PBEsol run on YAgSe2 [P3m1] finished: stiffness matrix element C13 = 47.08 GPa, stiffness matrix element C33 = 88.06 GPa, stiffness matrix element C44 = 8.45 GPa, Poisson's ratio (Hill) = 0.386, polycrystalline P-wave velocity = 3.785 km/s, polycrystalline transverse sound velocity = 1.632 km/s
r2SCAN run on tetragonal BrF4Li [I-4, #82] finished: stiffness matrix element C13 = 12.15 GPa, stiffness matrix element C33 = 12.47 GPa, stiffness matrix element C44 = 4.76 GPa, Poisson's ratio (Hill) = 0.336, polycrystalline P-wave velocity = 2.588 km/s, polycrystalline transverse sound velocity = 1.287 km/s
PBEsol run on rhombohedral La2PtAu intermetallic [R-3m, #166] finished: stiffness matrix element C13 = 64.35 GPa, stiffness matrix element C33 = 89.49 GPa, stiffness matrix element C44 = 31.40 GPa, directionally averaged bare plasma frequency = 4.419 eV, Drude ħω_p (ab-plane component) = 4.396 eV, Drude plasma energy ħω_p along the c axis = 4.467 eV
PBEsol run on tetragonal CuLuNO [P4/mmm, #123] finished: stiffness matrix element C13 = 98.35 GPa, stiffness matrix element C33 = 478.3 GPa, stiffness matrix element C44 = 78.91 GPa, Poisson's ratio (Hill) = 0.278, polycrystalline P-wave velocity = 5.578 km/s, polycrystalline transverse sound velocity = 3.095 km/s
PBEsol run on trigonal CsCu3Se2 (cesium copper selenide) [P-3m1, #164] finished: stiffness matrix element C13 = 14.47 GPa, stiffness matrix element C33 = 20.42 GPa, stiffness matrix element C44 = 16.41 GPa, Poisson's ratio (Hill) = 0.284, polycrystalline P-wave velocity = 2.596 km/s, polycrystalline transverse sound velocity = 1.426 km/s
HSE06 run on tetragonal VCuAl2 intermetallic [P4/mmm, #123] finished: stiffness matrix element C13 = 91.44 GPa, stiffness matrix element C33 = 236.8 GPa, stiffness matrix element C44 = 94.99 GPa, Poisson's ratio (Hill) = 0.232, polycrystalline P-wave velocity = 7.140 km/s, polycrystalline transverse sound velocity = 4.217 km/s
HSE06 run on tetragonal NbIr2Cu intermetallic [P4/mmm, #123] finished: stiffness matrix element C13 = 229.8 GPa, stiffness matrix element C33 = 409.6 GPa, stiffness matrix element C44 = 146.9 GPa, Poisson's ratio (Hill) = 0.305, polycrystalline P-wave velocity = 5.322 km/s, polycrystalline transverse sound velocity = 2.819 km/s
r2SCAN run on trigonal C6Si5Sn [P3m1, #156] finished: stiffness matrix element C13 = 55.00 GPa, stiffness matrix element C33 = 527.9 GPa, stiffness matrix element C44 = 139.9 GPa, Poisson's ratio (Hill) = 0.177, empirically estimated Vickers hardness = 25.58 GPa, polycrystalline P-wave velocity = 10.28 km/s
PBEsol run on tetragonal V2MoPd intermetallic [P4/mmm, #123] finished: stiffness matrix element C13 = 158.7 GPa, stiffness matrix element C33 = 320.3 GPa, stiffness matrix element C44 = 73.59 GPa, directionally averaged bare plasma frequency = 4.757 eV, Drude ħω_p (ab-plane component) = 4.701 eV, Drude plasma energy ħω_p along the c axis = 4.867 eV
HSE06 run on tetragonal MgSnN2 (magnesium tin nitride) [I41/amd, #141] finished: stiffness matrix element C13 = 115.4 GPa, stiffness matrix element C33 = 269.1 GPa, stiffness matrix element C44 = 175.5 GPa, Poisson's ratio (Hill) = 0.194, polycrystalline P-wave velocity = 7.463 km/s, polycrystalline transverse sound velocity = 4.598 km/s
PBEsol run on rhombohedral RbScTe2 (rubidium scandium telluride) [R-3m, #166] finished: stiffness matrix element C13 = 20.66 GPa, stiffness matrix element C33 = 59.46 GPa, stiffness matrix element C44 = 21.75 GPa, Poisson's ratio (Hill) = 0.254, polycrystalline P-wave velocity = 3.456 km/s, polycrystalline transverse sound velocity = 1.985 km/s
PBEsol run on BaSr8As6 [R-3] finished: stiffness matrix element C13 = 29.06 GPa, stiffness matrix element C33 = 30.95 GPa, stiffness matrix element C44 = 28.48 GPa, Poisson's ratio (Hill) = 0.288, polycrystalline P-wave velocity = 3.585 km/s, polycrystalline transverse sound velocity = 1.956 km/s
PBEsol run on BeZn3S4 [P-4m2] finished: stiffness matrix element C13 = 66.56 GPa, stiffness matrix element C33 = 120.0 GPa, stiffness matrix element C44 = 53.24 GPa, Poisson's ratio (Hill) = 0.294, polycrystalline P-wave velocity = 5.930 km/s, polycrystalline transverse sound velocity = 3.206 km/s
HSE06 run on Y2SiTe [P4/mmm] finished: stiffness matrix element C13 = 19.41 GPa, stiffness matrix element C33 = 177.2 GPa, stiffness matrix element C44 = 28.39 GPa, Poisson's ratio (Hill) = 0.265, polycrystalline P-wave velocity = 4.830 km/s, polycrystalline transverse sound velocity = 2.730 km/s
HSE06 run on tetragonal TaMo2Ga intermetallic [P4/mmm, #123] finished: stiffness matrix element C13 = 142.5 GPa, stiffness matrix element C33 = 442.4 GPa, stiffness matrix element C44 = 94.34 GPa, Poisson's ratio (Hill) = 0.294, polycrystalline P-wave velocity = 5.606 km/s, polycrystalline transverse sound velocity = 3.027 km/s
PBEsol run on ScRhPt2 [P4/mmm] finished: stiffness matrix element C13 = 166.4 GPa, stiffness matrix element C33 = 338.4 GPa, stiffness matrix element C44 = 145.4 GPa, directionally averaged bare plasma frequency = 5.765 eV, Drude ħω_p (ab-plane component) = 5.752 eV, Drude plasma energy ħω_p along the c axis = 5.791 eV
PBEsol run on Co5Li [P4/mmm] finished: stiffness matrix element C13 = 95.02 GPa, stiffness matrix element C33 = 171.8 GPa, stiffness matrix element C44 = 89.99 GPa, maximum site-projected spin moment = 1.683 μB, Poisson's ratio (Hill) = 0.276, polycrystalline P-wave velocity = 5.533 km/s
HSE06 run on tetragonal Sc2HfZn intermetallic [P4/mmm, #123] finished: stiffness matrix element C13 = 61.28 GPa, stiffness matrix element C33 = 115.0 GPa, stiffness matrix element C44 = 83.00 GPa, Poisson's ratio (Hill) = 0.220, polycrystalline P-wave velocity = 4.840 km/s, polycrystalline transverse sound velocity = 2.900 km/s
PBEsol run on rhombohedral La2Rh intermetallic [R-3m, #166] (remark: doubtful: it relaxed to a cell whose proportions differ from the given one's by over 8%) finished: stiffness matrix element C13 = 23.51 GPa, stiffness matrix element C33 = 21.21 GPa, stiffness matrix element C44 = 22.31 GPa, Poisson's ratio (Hill) = 0.298, polycrystalline P-wave velocity = 2.531 km/s, polycrystalline transverse sound velocity = 1.357 km/s
PBEsol run on Ca4MgTe5 [R-3m] finished: stiffness matrix element C13 = 28.84 GPa, stiffness matrix element C33 = 69.97 GPa, stiffness matrix element C44 = 31.44 GPa, Poisson's ratio (Hill) = 0.249, polycrystalline P-wave velocity = 4.091 km/s, polycrystalline transverse sound velocity = 2.365 km/s
PBEsol run on rhombohedral MgZnSe2 (magnesium zinc selenide) [R3m, #160] finished: stiffness matrix element C13 = 35.96 GPa, stiffness matrix element C33 = 97.32 GPa, stiffness matrix element C44 = 15.81 GPa, Poisson's ratio (Hill) = 0.340, polycrystalline P-wave velocity = 4.387 km/s, polycrystalline transverse sound velocity = 2.158 km/s
PBEsol run on defect chalcopyrite CdAl2Te4 [I-4] finished: stiffness matrix element C13 = 25.03 GPa, stiffness matrix element C33 = 45.13 GPa, stiffness matrix element C44 = 24.94 GPa, Poisson's ratio (Hill) = 0.261, polycrystalline P-wave velocity = 3.231 km/s, polycrystalline transverse sound velocity = 1.836 km/s
PBEsol run on rhombohedral GePt2SiTi2 [R3m, #160] finished: stiffness matrix element C13 = 113.1 GPa, stiffness matrix element C33 = 294.1 GPa, stiffness matrix element C44 = 60.85 GPa, Poisson's ratio (Hill) = 0.325, polycrystalline P-wave velocity = 5.259 km/s, polycrystalline transverse sound velocity = 2.679 km/s
PBEsol run on tetragonal Sc2GaAlN4 (scandium gallium aluminum nitride) [P4/mmm, #123] finished: stiffness matrix element C13 = 131.7 GPa, stiffness matrix element C33 = 374.2 GPa, stiffness matrix element C44 = 175.0 GPa, Poisson's ratio (Hill) = 0.206, polycrystalline P-wave velocity = 9.328 km/s, polycrystalline transverse sound velocity = 5.676 km/s
PBEsol run on tetragonal As4MgSi2Zn [I-4, #82] finished: stiffness matrix element C13 = 54.50 GPa, stiffness matrix element C33 = 92.29 GPa, stiffness matrix element C44 = 46.23 GPa, Poisson's ratio (Hill) = 0.286, polycrystalline P-wave velocity = 5.242 km/s, polycrystalline transverse sound velocity = 2.869 km/s
PBEsol run on tetragonal SrAcGaO4 (strontium actinium gallium oxide) [I4mm, #107] finished: stiffness matrix element C13 = 119.7 GPa, stiffness matrix element C33 = 195.7 GPa, stiffness matrix element C44 = 76.67 GPa, Poisson's ratio (Hill) = 0.300, polycrystalline P-wave velocity = 5.502 km/s, polycrystalline transverse sound velocity = 2.940 km/s
PBEsol run on Rb4HgP2 [R-3m] finished: stiffness matrix element C13 = 7.70 GPa, stiffness matrix element C33 = 38.22 GPa, stiffness matrix element C44 = 5.27 GPa, Poisson's ratio (Hill) = 0.294, polycrystalline P-wave velocity = 2.667 km/s, polycrystalline transverse sound velocity = 1.441 km/s
PBEsol run on hexagonal NbCuZn intermetallic [P-6m2, #187] finished: stiffness matrix element C13 = 110.3 GPa, stiffness matrix element C33 = 236.0 GPa, stiffness matrix element C44 = 56.00 GPa, directionally averaged bare plasma frequency = 4.626 eV, Drude ħω_p (ab-plane component) = 3.255 eV, Drude plasma energy ħω_p along the c axis = 6.559 eV
rVV10 run on rhombohedral Cd3S4Sb2Te2 [R-3m, #166] finished: stiffness matrix element C13 = 28.93 GPa, stiffness matrix element C33 = 59.22 GPa, stiffness matrix element C44 = 18.17 GPa, Poisson's ratio (Hill) = 0.295
PBEsol run on rhombohedral HfO6SiZn2 [R3, #146] finished: stiffness matrix element C13 = 143.1 GPa, stiffness matrix element C33 = 282.2 GPa, stiffness matrix element C44 = 107.2 GPa, Poisson's ratio (Hill) = 0.293, polycrystalline P-wave velocity = 7.069 km/s, polycrystalline transverse sound velocity = 3.824 km/s
PBEsol run on trigonal Sc2Te (scandium telluride) [P-3m1, #164] finished: stiffness matrix element C13 = 44.60 GPa, stiffness matrix element C33 = 115.2 GPa, stiffness matrix element C44 = 32.35 GPa, directionally averaged bare plasma frequency = 1.992 eV, Drude ħω_p (ab-plane component) = 1.992 eV, Drude plasma energy ħω_p along the c axis = 1.993 eV
PBEsol run on tetragonal IrIn2 intermetallic [P4/mmm, #123] finished: stiffness matrix element C13 = 84.97 GPa, stiffness matrix element C33 = 223.7 GPa, stiffness matrix element C44 = 34.86 GPa, directionally averaged bare plasma frequency = 5.152 eV, Drude ħω_p (ab-plane component) = 4.904 eV, Drude plasma energy ħω_p along the c axis = 5.616 eV